Relaxed structures from a DFT study of these cases:
- N on Si's site with added H near the interface of pseudomorphic Si0.75Ge0.25 on Si(001)
- N on Si's site near the interface of pseudomorphic Si0.75Ge0.25 on Si(001)

They can include metastable forms and reference structures, such as a clean host or a free molecule. Learned potentials proposed many of the starting structures, and made any amorphous part.

A periodic cell (Ge30HNSi209), relaxed in r2SCAN:
241
Lattice="12.174 0 0 0 12.174 0 0 0 32.9198" pbc="T T T"
Si 7.901 0.643 0.689
Si 11.547 1.892 0.707
Si 3.022 3.081 0.72
Si 6.669 4.331 0.696
Ge 10.327 5.516 0.725
Si 1.808 6.745 0.725
Si 5.454 7.974 0.703
Ge 9.105 9.177 0.714
Ge 0.601 10.356 0.713
Si 4.252 11.611 0.72
Ge 12.151 0.071 2.12
Si 3.641 1.264 2.087
Ge 7.296 2.487 2.088
Si 10.95 3.674 2.116
Si 2.383 4.908 2.066
Si 6.095 6.165 2.052
Si 9.729 7.356 2.125
Si 1.213 8.544 2.142
Si 4.839 9.785 2.089
Si 8.461 11.025 2.084
Ge 4.226 5.586 3.421
Si 7.891 6.761 3.45
Si 6.66 10.401 3.445
Si 1.843 0.664 3.478
Si 5.451 1.856 3.464
Si 9.144 3.072 3.492
Si 0.581 4.33 3.468
Si 11.543 7.956 3.491
Si 3.031 9.225 3.498
Ge 10.256 11.63 3.537
Si 6.081 0.046 4.821
Ge 4.834 3.716 4.839
Si 7.289 8.585 4.791
Ge 1.177 2.483 4.873
Ge 8.508 4.921 4.859
Si 12.131 6.13 4.859
Si 3.596 7.397 4.853
Si 10.944 9.772 4.858
Si 2.477 11.076 4.878
Si 9.66 1.307 4.953
Si 6.654 4.33 6.244
Si 1.777 6.757 6.201
Ge 5.469 8.003 6.207
Ge 9.103 9.147 6.241
Ge 0.613 10.427 6.228
Si 7.789 0.724 6.285
Si 11.517 1.86 6.287
Si 3.008 3.136 6.253
Si 10.344 5.497 6.272
Si 4.295 11.762 6.255
Si 2.329 4.937 7.575
Si 6.059 6.151 7.587
Si 9.691 7.29 7.636
Si 1.195 8.556 7.584
Ge 4.895 9.908 7.627
Si 0.093 0.096 7.659
Si 3.902 1.496 7.656
Si 6.939 2.489 7.662
Si 10.838 3.641 7.652
Ge 8.53 11.067 7.654
N 5.328 2.265 8.465
Si 4.172 5.604 8.854
Si 2.006 0.713 8.975
Si 8.932 2.997 8.986
Si 0.548 4.26 8.994
Si 7.859 6.712 8.992
Ge 11.548 7.937 9.004
Ge 3.003 9.214 8.987
Si 10.427 11.627 9.029
Si 6.675 10.558 9.077
H 4.541 4.46 9.745
Si 1.271 2.453 10.342
Si 5.274 2.454 10.265
Si 8.452 4.851 10.337
Si 9.702 1.222 10.382
Si 0.012 6.077 10.373
Ge 3.636 7.332 10.38
Ge 7.281 8.605 10.384
Si 10.96 9.784 10.41
Si 2.416 11.032 10.386
Ge 6.084 0.157 10.654
Si 3.208 2.857 11.612
Si 6.676 4.008 11.613
Ge 11.602 1.782 11.727
Ge 10.312 5.474 11.717
Si 1.831 6.624 11.763
Si 5.505 7.808 11.774
Si 9.152 9.138 11.777
Si 0.635 10.331 11.756
Si 8.041 0.555 11.912
Ge 4.218 11.451 11.888
Si 2.572 4.751 13.013
Si 6.075 5.897 13.028
Si 9.699 7.295 13.119
Si 1.254 8.48 13.104
Si 3.603 1.154 13.193
Si 7.396 2.403 13.176
Ge 10.983 3.635 13.161
Ge 4.895 9.579 13.244
Si 8.58 10.888 13.22
Si 0.017 12.11 13.158
Si 0.733 4.203 14.432
Si 7.882 6.609 14.445
Si 1.814 0.533 14.548
Ge 5.5 1.781 14.523
Si 4.286 5.417 14.484
Ge 11.563 7.907 14.486
Si 9.148 3.05 14.568
Si 3.009 9.036 14.575
Si 6.745 10.295 14.572
Si 10.395 11.509 14.55
Ge 9.745 1.183 15.922
Ge 1.238 2.397 15.911
Si 4.891 3.638 15.906
Si 8.532 4.866 15.9
Ge 0.071 6.017 15.866
Si 3.668 7.221 15.896
Si 7.318 8.433 15.873
Si 10.977 9.715 15.934
Si 2.436 10.892 15.908
Si 6.098 12.106 15.926
Si 7.894 0.559 17.3
Si 11.575 1.805 17.319
Si 3.091 3.021 17.289
Si 6.713 4.242 17.266
Si 10.366 5.438 17.258
Si 1.876 6.65 17.296
Si 5.491 7.866 17.251
Si 9.137 9.07 17.253
Si 0.624 10.311 17.292
Si 4.26 11.517 17.269
Si 3.67 1.181 18.635
Si 7.308 2.411 18.636
Si 6.099 6.059 18.636
Si 9.77 7.268 18.627
Si 1.244 8.484 18.643
Si 4.88 9.694 18.626
Si 8.524 10.9 18.631
Si 10.957 3.633 18.652
Si 2.455 4.83 18.659
Si 0.015 12.142 18.651
Si 1.84 0.588 20.004
Si 5.487 1.803 20.002
Si 9.129 3.022 20.005
Si 0.614 4.241 20.008
Si 4.277 5.457 20.011
Si 7.931 6.672 19.99
Si 11.583 7.888 19.999
Si 3.06 9.104 20.004
Si 6.699 10.314 19.997
Si 10.35 11.532 19.994
Si 9.741 1.191 21.357
Si 1.222 2.415 21.365
Si 4.877 3.63 21.368
Si 8.525 4.852 21.364
Si 0.01 6.069 21.369
Si 3.664 7.285 21.37
Si 7.315 8.496 21.36
Si 10.967 9.717 21.361
Si 2.449 10.937 21.363
Si 6.096 12.15 21.358
Si 7.916 0.594 22.723
Si 11.564 1.812 22.721
Si 3.045 3.035 22.726
Si 6.699 4.25 22.729
Si 10.351 5.468 22.724
Si 1.832 6.688 22.729
Si 5.488 7.901 22.727
Si 9.136 9.119 22.723
Si 0.615 10.339 22.722
Si 4.268 11.556 22.724
Si 3.654 1.211 24.085
Si 7.308 2.424 24.086
Si 10.957 3.643 24.085
Si 2.436 4.864 24.089
Si 6.09 6.078 24.091
Si 9.742 7.296 24.087
Si 1.22 8.518 24.087
Si 4.876 9.733 24.086
Si 8.526 10.948 24.087
Si 0.001 12.167 24.086
Si 1.824 0.614 25.447
Si 5.476 1.829 25.447
Si 9.129 3.044 25.448
Si 0.605 4.264 25.448
Si 4.259 5.481 25.45
Si 11.564 7.917 25.449
Si 3.044 9.136 25.446
Si 6.695 10.351 25.449
Si 7.913 6.697 25.451
Si 10.347 11.569 25.45
Si 6.082 0.006 26.81
Si 9.738 1.226 26.814
Si 1.215 2.444 26.811
Si 4.867 3.657 26.81
Si 8.517 4.872 26.812
Si 12.17 6.094 26.811
Si 3.648 7.312 26.807
Si 7.302 8.527 26.811
Si 10.954 9.746 26.811
Si 2.433 10.966 26.808
Si 7.904 0.627 28.171
Si 11.562 1.848 28.177
Si 3.038 3.061 28.173
Si 6.686 4.275 28.174
Si 10.339 5.492 28.172
Si 1.821 6.714 28.171
Si 5.47 7.928 28.168
Si 9.124 9.15 28.172
Si 0.605 10.366 28.17
Si 4.252 11.585 28.173
Si 12.172 0.022 29.533
Si 3.643 1.241 29.539
Si 7.292 2.453 29.538
Si 10.951 3.676 29.544
Si 2.428 4.892 29.534
Si 6.07 6.105 29.532
Si 9.725 7.322 29.528
Si 1.212 8.544 29.532
Si 4.86 9.757 29.528
Si 8.514 10.981 29.534
Si 1.816 0.64 30.902
Si 5.463 1.859 30.906
Si 9.116 3.071 30.897
Si 0.605 4.297 30.904
Si 4.243 5.511 30.904
Si 7.891 6.728 30.887
Si 11.552 7.938 30.882
Si 3.037 9.159 30.897
Si 6.679 10.383 30.888
Si 10.341 11.602 30.891
Si 8.485 4.901 32.243
Si 7.262 8.554 32.241
Si 10.942 9.767 32.227
Si 6.073 0.031 32.262
Si 9.733 1.252 32.264
Si 1.207 2.47 32.266
Si 4.846 3.689 32.271
Si 0.005 6.137 32.258
Si 3.632 7.339 32.273
Si 2.452 10.995 32.255

A periodic cell (Ge30HNSi209), relaxed in r2SCAN:
241
Lattice="12.174 0 0 0 12.174 0 0 0 32.9198" pbc="T T T"
Si 7.91 0.602 0.707
Si 11.56 1.855 0.724
Si 3.036 3.035 0.73
Si 6.68 4.285 0.711
Si 1.828 6.696 0.74
Si 5.466 7.928 0.729
Ge 9.115 9.132 0.746
Ge 0.609 10.326 0.734
Si 4.263 11.57 0.734
Ge 10.352 5.465 0.754
Si 3.656 1.219 2.104
Ge 7.306 2.442 2.11
Si 2.402 4.851 2.083
Si 6.104 6.108 2.076
Si 1.231 8.5 2.143
Si 4.853 9.746 2.109
Si 8.469 10.986 2.112
Ge 12.157 0.041 2.15
Si 10.981 3.62 2.159
Si 9.743 7.299 2.152
Si 1.865 0.616 3.5
Si 5.466 1.794 3.491
Si 9.156 3.02 3.514
Si 0.63 4.259 3.516
Ge 4.243 5.499 3.452
Si 7.902 6.691 3.477
Si 11.575 7.9 3.496
Si 3.045 9.164 3.507
Si 6.668 10.362 3.479
Ge 10.257 11.599 3.571
Si 3.605 7.323 4.848
Si 7.3 8.523 4.797
Si 10.97 9.718 4.849
Si 6.097 0.005 4.874
Ge 1.254 2.413 4.949
Ge 4.867 3.634 4.893
Ge 8.51 4.844 4.904
Si 12.168 6.077 4.874
Si 2.484 11.013 4.885
Si 9.638 1.273 5.003
Si 1.816 6.678 6.23
Ge 5.48 7.89 6.191
Ge 9.134 9.086 6.217
Ge 0.625 10.369 6.238
Si 11.53 1.823 6.293
Si 6.671 4.217 6.325
Si 10.37 5.459 6.269
Si 4.298 11.663 6.275
Si 7.76 0.722 6.382
Si 3.111 3.019 6.388
Si 2.408 4.874 7.63
Si 6.057 6.071 7.609
Si 9.71 7.25 7.629
Si 1.211 8.492 7.588
Ge 4.883 9.773 7.587
Ge 8.559 11.002 7.608
Si 0.056 0.042 7.65
Si 10.915 3.633 7.65
Si 3.898 1.261 7.828
Si 6.963 2.486 7.935
N 5.371 1.733 8.933
Si 1.917 0.633 9.007
Si 9.055 3.026 9.001
H 6.445 3.69 9.041
Si 0.59 4.242 9.005
Si 4.266 5.385 8.966
Si 7.879 6.665 8.974
Ge 11.553 7.909 9.003
Ge 3.023 9.106 8.999
Si 6.704 10.402 8.959
Si 10.407 11.593 9.023
Si 5.096 3.423 10.045
Ge 6.003 0.159 10.214
Si 9.74 1.234 10.352
Si 1.269 2.437 10.359
Si 8.496 4.863 10.368
Si 0.033 6.068 10.379
Ge 3.671 7.213 10.403
Ge 7.294 8.545 10.371
Si 10.949 9.762 10.4
Si 2.367 10.952 10.368
Si 3.184 2.991 11.598
Si 7.892 0.693 11.694
Ge 11.595 1.798 11.736
Si 6.667 4.224 11.694
Ge 10.331 5.522 11.731
Ge 4.203 11.606 11.717
Si 1.82 6.65 11.782
Si 5.496 7.864 11.777
Si 9.127 9.171 11.761
Si 0.598 10.327 11.764
Si 2.525 4.802 13.047
Si 3.606 1.249 13.116
Si 7.32 2.474 13.109
Si 6.085 6.035 13.118
Si 9.698 7.347 13.127
Si 1.242 8.509 13.109
Ge 4.894 9.724 13.135
Si 8.476 11.003 13.08
Si 0.005 12.132 13.147
Ge 10.968 3.663 13.16
Si 1.827 0.574 14.495
Ge 5.474 1.827 14.498
Si 9.102 3.074 14.517
Si 0.701 4.238 14.455
Si 4.264 5.469 14.494
Si 7.901 6.687 14.49
Ge 11.556 7.945 14.495
Si 3.026 9.121 14.515
Si 6.727 10.364 14.521
Si 10.319 11.57 14.466
Ge 9.716 1.222 15.889
Ge 1.235 2.418 15.894
Si 4.875 3.678 15.897
Si 8.517 4.887 15.885
Ge 0.046 6.054 15.877
Si 3.663 7.298 15.866
Si 7.31 8.516 15.865
Si 10.927 9.782 15.883
Si 2.431 10.944 15.878
Si 6.081 12.154 15.901
Si 5.483 7.917 17.236
Si 9.125 9.126 17.248
Si 0.594 10.365 17.242
Si 7.878 0.594 17.283
Si 11.559 1.829 17.289
Si 3.079 3.053 17.279
Si 6.7 4.273 17.257
Si 10.345 5.459 17.255
Si 1.868 6.707 17.274
Si 4.25 11.555 17.253
Si -0.001 0 18.633
Si 3.662 1.213 18.627
Si 7.297 2.44 18.627
Si 10.95 3.653 18.639
Si 2.448 4.874 18.636
Si 6.089 6.097 18.619
Si 9.749 7.301 18.61
Si 1.215 8.535 18.612
Si 4.866 9.733 18.616
Si 8.512 10.944 18.63
Si 1.829 0.613 19.99
Si 5.479 1.826 19.997
Si 9.124 3.041 19.996
Si 0.611 4.267 19.99
Si 4.271 5.485 19.996
Si 7.919 6.699 19.981
Si 11.568 7.914 19.981
Si 3.039 9.136 19.984
Si 6.688 10.341 19.992
Si 10.343 11.56 19.989
Si 9.736 1.213 21.356
Si 1.217 2.439 21.354
Si 4.871 3.655 21.359
Si 8.518 4.873 21.353
Si 0.001 6.092 21.354
Si 3.649 7.31 21.354
Si 7.304 8.518 21.355
Si 10.956 9.736 21.353
Si 2.437 10.96 21.355
Si 6.088 12.172 21.357
Si 7.912 0.605 22.723
Si 11.564 1.827 22.717
Si 3.041 3.048 22.72
Si 6.696 4.263 22.723
Si 10.346 5.481 22.716
Si 1.825 6.7 22.72
Si 5.476 7.914 22.719
Si 9.13 9.13 22.72
Si 0.608 10.349 22.717
Si 4.261 11.568 22.721
Si 12.172 0.002 24.083
Si 3.65 1.221 24.084
Si 7.304 2.434 24.085
Si 10.954 3.654 24.082
Si 2.432 4.873 24.085
Si 6.084 6.088 24.086
Si 9.737 7.304 24.085
Si 1.215 8.525 24.085
Si 4.87 9.741 24.084
Si 8.522 10.956 24.088
Si 1.823 0.612 25.448
Si 5.476 1.827 25.448
Si 9.129 3.044 25.449
Si 0.605 4.264 25.449
Si 4.258 5.48 25.449
Si 7.911 6.697 25.45
Si 11.563 7.915 25.449
Si 3.042 9.133 25.448
Si 6.694 10.348 25.451
Si 10.348 11.568 25.451
Si 6.083 0.001 26.814
Si 9.738 1.221 26.817
Si 1.214 2.439 26.814
Si 4.867 3.653 26.813
Si 8.518 4.869 26.815
Si 12.17 6.09 26.816
Si 3.649 7.307 26.813
Si 7.303 8.523 26.816
Si 10.955 9.741 26.815
Si 2.432 10.96 26.812
Si 7.908 0.611 28.178
Si 11.564 1.832 28.183
Si 3.042 3.047 28.178
Si 6.691 4.261 28.18
Si 10.343 5.478 28.179
Si 1.824 6.7 28.178
Si 5.475 7.912 28.177
Si 9.128 9.134 28.181
Si 0.608 10.35 28.177
Si 4.256 11.568 28.18
Si 0 0.002 29.542
Si 3.648 1.223 29.545
Si 7.298 2.434 29.545
Si 2.434 4.874 29.542
Si 6.08 6.086 29.544
Si 9.732 7.304 29.542
Si 1.217 8.526 29.545
Si 4.865 9.738 29.54
Si 8.518 10.962 29.545
Si 10.956 3.658 29.552
Si 1.822 0.612 30.91
Si 5.471 1.829 30.914
Si 9.124 3.042 30.909
Si 0.614 4.269 30.913
Si 4.254 5.483 30.914
Si 7.905 6.697 30.907
Si 11.56 7.911 30.901
Si 3.044 9.131 30.913
Si 6.687 10.351 30.904
Si 10.347 11.573 30.906
Si 10.946 9.736 32.25
Si 6.082 0 32.275
Si 9.741 1.221 32.281
Si 1.215 2.438 32.277
Si 4.856 3.656 32.281
Si 8.502 4.864 32.266
Si 0.018 6.102 32.275
Si 3.646 7.306 32.288
Si 7.272 8.519 32.264
Si 2.457 10.968 32.269

A periodic cell (Ge30HNSi209, charge +1, net moment 1 μB), relaxed in r2SCAN:
241
Lattice="12.174 0 0 0 12.174 0 0 0 32.9198" pbc="T T T"
Si 7.911 0.631 0.685
Si 11.563 1.871 0.708
Si 3.034 3.057 0.717
Si 6.679 4.308 0.694
Ge 10.345 5.492 0.726
Si 1.825 6.728 0.728
Si 5.463 7.958 0.707
Ge 9.117 9.157 0.722
Ge 0.611 10.341 0.721
Si 4.26 11.592 0.723
Si 6.106 6.141 2.047
Ge 12.163 0.056 2.132
Si 3.65 1.243 2.092
Ge 7.301 2.466 2.094
Si 10.971 3.648 2.121
Si 2.394 4.88 2.06
Si 9.752 7.33 2.125
Si 1.237 8.527 2.145
Si 4.85 9.768 2.095
Si 8.479 11.018 2.08
Ge 4.239 5.548 3.414
Si 7.906 6.731 3.438
Si 6.675 10.408 3.435
Si 1.86 0.639 3.492
Si 5.457 1.83 3.476
Si 9.161 3.035 3.487
Si 0.605 4.298 3.476
Si 11.573 7.928 3.49
Si 3.05 9.208 3.516
Ge 10.263 11.616 3.547
Si 7.338 8.586 4.744
Si 6.089 0.029 4.846
Ge 8.536 4.887 4.848
Si 3.607 7.349 4.842
Si 10.982 9.75 4.843
Ge 1.197 2.453 4.892
Ge 4.828 3.686 4.852
Si 12.164 6.1 4.861
Si 2.506 11.063 4.907
Si 9.653 1.287 4.978
Ge 5.5 8.013 6.127
Si 6.69 4.216 6.234
Si 1.803 6.724 6.226
Ge 9.144 9.123 6.21
Ge 0.634 10.409 6.235
Si 7.776 0.704 6.333
Si 11.521 1.838 6.293
Si 3.03 3.077 6.299
Si 10.366 5.472 6.263
Si 4.323 11.745 6.309
Si 6.348 6.194 7.389
Si 10.817 3.618 7.648
Si 2.277 4.869 7.599
Si 9.737 7.277 7.613
Si 1.207 8.53 7.585
Ge 4.915 9.839 7.624
Ge 8.567 11.018 7.632
Si 0.093 0.076 7.661
Si 3.915 1.462 7.761
Si 6.932 2.448 7.777
H 4.936 5.967 8.095
N 5.32 2.269 8.649
Si 1.986 0.683 9.001
Si 8.946 2.972 9.008
Si 0.493 4.224 9.014
Si 7.949 6.664 9.011
Ge 11.566 7.925 9.01
Ge 3.024 9.14 8.986
Si 6.75 10.371 9.023
Si 10.435 11.601 9.028
Si 3.957 5.31 9.17
Si 4.943 3.374 10.067
Si 9.713 1.201 10.374
Si 1.231 2.432 10.362
Si 8.485 4.819 10.361
Si 0.001 6.066 10.384
Ge 7.312 8.509 10.397
Si 10.958 9.767 10.413
Si 2.404 10.983 10.373
Ge 3.621 7.281 10.457
Ge 6.148 12.133 10.471
Si 3.12 2.97 11.64
Si 6.646 4.136 11.63
Ge 11.575 1.778 11.746
Ge 10.313 5.489 11.744
Si 7.981 0.584 11.824
Si 1.776 6.645 11.814
Si 5.505 7.83 11.798
Si 9.149 9.142 11.786
Si 0.62 10.332 11.761
Ge 4.227 11.526 11.789
Si 3.616 1.208 13.135
Si 7.323 2.423 13.109
Si 2.505 4.8 13.077
Si 6.069 5.962 13.088
Si 9.694 7.313 13.142
Si 1.226 8.51 13.132
Ge 10.96 3.638 13.174
Ge 4.886 9.656 13.204
Si 8.542 10.927 13.182
Si 0.007 12.114 13.159
Si 1.826 0.557 14.508
Ge 5.479 1.804 14.512
Si 9.09 3.055 14.525
Si 0.686 4.215 14.476
Si 4.264 5.438 14.506
Si 7.884 6.641 14.481
Ge 11.547 7.922 14.515
Si 10.366 11.526 14.531
Si 3.011 9.072 14.559
Si 6.733 10.322 14.559
Ge 9.715 1.201 15.9
Ge 1.233 2.395 15.91
Si 4.875 3.651 15.911
Si 8.513 4.864 15.897
Ge 0.046 6.034 15.895
Si 3.659 7.256 15.896
Si 7.304 8.468 15.882
Si 10.949 9.742 15.934
Si 2.432 10.922 15.893
Si 6.082 12.128 15.916
Si 7.878 0.574 17.294
Si 11.555 1.812 17.301
Si 3.078 3.031 17.292
Si 6.698 4.252 17.269
Si 10.341 5.441 17.267
Si 1.866 6.673 17.298
Si 5.481 7.888 17.257
Si 9.121 9.093 17.263
Si 0.612 10.336 17.275
Si 4.25 11.535 17.265
Si 3.661 1.193 18.638
Si 7.297 2.421 18.637
Si 10.949 3.636 18.65
Si 6.088 6.073 18.636
Si 9.75 7.278 18.628
Si 1.229 8.508 18.636
Si 4.867 9.713 18.627
Si 8.509 10.92 18.636
Si 12.172 12.156 18.644
Si 2.447 4.846 18.656
Si 1.827 0.598 19.999
Si 5.478 1.811 20.005
Si 9.122 3.026 20.004
Si 0.607 4.249 20.004
Si 4.269 5.466 20.011
Si 7.918 6.681 19.994
Si 11.571 7.897 19.993
Si 3.047 9.117 20.002
Si 6.687 10.325 20
Si 10.34 11.542 19.994
Si 9.734 1.198 21.36
Si 1.216 2.423 21.363
Si 4.871 3.639 21.369
Si 8.519 4.857 21.363
Si 0.002 6.078 21.363
Si 3.654 7.294 21.367
Si 7.305 8.505 21.362
Si 10.957 9.723 21.359
Si 2.438 10.947 21.361
Si 6.088 12.158 21.363
Si 7.911 0.597 22.726
Si 11.56 1.816 22.721
Si 3.04 3.039 22.726
Si 6.696 4.253 22.729
Si 10.346 5.472 22.722
Si 1.826 6.691 22.726
Si 5.479 7.905 22.727
Si 9.13 9.122 22.724
Si 0.607 10.341 22.72
Si 4.26 11.56 22.725
Si 3.65 1.214 24.087
Si 7.305 2.426 24.087
Si 10.954 3.647 24.084
Si 2.433 4.866 24.088
Si 6.086 6.081 24.09
Si 9.738 7.298 24.087
Si 1.216 8.52 24.086
Si 4.87 9.735 24.086
Si 8.523 10.95 24.089
Si 12.172 12.169 24.085
Si 1.822 0.611 25.447
Si 5.476 1.826 25.448
Si 9.129 3.043 25.448
Si 0.604 4.263 25.448
Si 4.258 5.478 25.449
Si 11.562 7.915 25.448
Si 3.041 9.133 25.447
Si 6.693 10.348 25.45
Si 7.912 6.695 25.451
Si 10.347 11.567 25.451
Si 6.084 0.002 26.811
Si 9.739 1.223 26.815
Si 1.215 2.44 26.811
Si 4.868 3.654 26.81
Si 8.518 4.869 26.812
Si 12.171 6.091 26.811
Si 3.649 7.308 26.808
Si 7.303 8.524 26.812
Si 10.955 9.742 26.812
Si 2.433 10.962 26.808
Si 7.908 0.618 28.172
Si 11.565 1.84 28.178
Si 3.041 3.053 28.172
Si 6.69 4.267 28.175
Si 10.343 5.486 28.172
Si 1.824 6.707 28.172
Si 5.473 7.92 28.17
Si 9.127 9.142 28.174
Si 0.607 10.358 28.171
Si 4.255 11.575 28.173
Si 0.001 0.012 29.534
Si 3.648 1.231 29.537
Si 7.298 2.443 29.538
Si 10.958 3.669 29.543
Si 2.435 4.883 29.533
Si 6.077 6.096 29.534
Si 9.731 7.313 29.531
Si 1.217 8.536 29.534
Si 4.865 9.748 29.53
Si 8.519 10.972 29.536
Si 1.822 0.625 30.9
Si 5.47 1.844 30.905
Si 9.125 3.059 30.895
Si 0.615 4.285 30.904
Si 4.252 5.497 30.904
Si 7.9 6.714 30.892
Si 11.559 7.925 30.886
Si 3.043 9.146 30.9
Si 6.686 10.369 30.891
Si 10.348 11.589 30.894
Si 8.497 4.884 32.246
Si 7.273 8.539 32.246
Si 10.951 9.753 32.233
Si 6.08 0.016 32.264
Si 9.744 1.242 32.264
Si 1.217 2.454 32.264
Si 4.855 3.672 32.269
Si 0.019 6.123 32.26
Si 3.644 7.325 32.273
Si 2.458 10.983 32.258
